Computed values

compound, space group, method, remark, formation energy referenced to the P1 phases of Ag2HgSnS2Se2 and Ag2CdSnS2Se2 [meV per atom]
Ag6CdHg2Sn3S6Se6, P1, WC, doubtful: it includes the strain energy of another functional's geometry, -0.420